DFT results

Ti4CN3 (I4/mmm), (001) surface | r²SCAN | γ_surf: 1.6 J/m^2
(101̄) monoclinic Ga₂Ti₂O₇ surface (P2/m, #10) | r²SCAN | γ_surf: 0.8 J/m^2
(010) orthorhombic CsYCdSe₃ surface (Cmcm, #63) | r2SCAN+rVV10 | γ_surf: 0.3 J/m^2
(111̄) triclinic HfIr₇N₁₆ surface (P1, #1) | r²SCAN | γ_surf: 1.5 J/m^2
NbBrCl4 (P-1), (-111) surface | r2SCAN+rVV10 | γ_surf: 0.1 J/m^2
(130) orthorhombic KCuHfS₃ surface (Cmcm, #63) | r²SCAN | γ_surf: 0.4 J/m^2
(001) tetragonal YZrSb surface (I4/mmm, #139) | r2SCAN+rVV10 | γ_surf: 1.1 J/m^2
(113) tetragonal LaAg₂Bi₂ surface (P4/nmm, #129) | r2SCAN+rVV10 | γ_surf: 0.6 J/m^2
(110) cubic LiCu₂ surface (Fd3̄m, #227) | r²SCAN | γ_surf: 1.3 J/m^2
HgSn3SbP (P21/m), (20-1) surface | r2SCAN+rVV10 | γ_surf: 0.5 J/m^2
(100) filled skutterudite CeOs₄Sb₁₂ surface | r²SCAN | γ_surf: 1.0 J/m^2
(112̄2) hexagonal ScPtSn surface (P6̄2c, #190) | r²SCAN | γ_surf: 1.1 J/m^2